formula  symmetry  theory  remark  effective mass of electrons [m0]
Rb2NaP  P63/mmc  r2SCAN meta-GGA  -  0.17
Au1 H2 K1  Immm  AM05  -  0.35
CuAl2Se3Cl  Cm  DFT-LDA  -  0.20
CsMgAgS2  Cmme  r2SCAN+D3(BJ)-ATM+SOC  -  0.44
Al2 As3 In2 Sb1  Cm  DFT (PBEsol)  doubtful: the gap is so narrow that the bands may be inverted  0.04
Sc2Se3  P-3m1  rev-vdW-DF2  -  0.59
InGaSSe  Pm  PBEsol+D3(BJ)  -  0.14
Mg1 Se1 Te2 Zn2  P3m1  TASK  -  0.21
Ca2 O1 Po1  P4/nmm  HSE06 hybrid DFT  -  0.32
O6 Sc2 Sr1 Zr1  P-3m1  r2SCAN meta-GGA  -  1.09
Br1 Cd1 Cl1 O2 Sr2  I4mm  PBEsol+D3  -  0.31
Hf1 Sr2 Te4  Pbam  r2SCAN meta-GGA  -  0.46
Al4 As1 N1 P2  P-4m2  MGGAC  -  0.30
Ca1 Cl1 Li1 Se1  R3m  HSE06 hybrid DFT  -  0.41
Ag1 F2 Rb1  R-3m  BEEF-vdW  -  0.96
Bi1 Li2 Te4 Y1  P2/m  r2SCAN meta-GGA  doubtful  0.28
Ba3 O1 S4 Si1  R3m  TASK  -  0.68
Ga1 Lu1 O3  R-3c  WC  -  0.37
Be1 S1 Te1 Zn1  Pm  r2SCAN+SOC  -  0.30
Ag1 O1 Te1 Y1  R-3m  r2SCAN meta-GGA  -  0.32
MgP2O6  C2/m  DFT (PBEsol)  -  0.47
Au1 Cu2 Se4 V1  P-42m  PBEsol+U  -  1.99
Al1 Ga3 O8 Zn2  R-3m  PBEsol+D3(BJ)  -  0.26
ScTaO4  Cmc21  r2SCAN meta-GGA  doubtful  2.12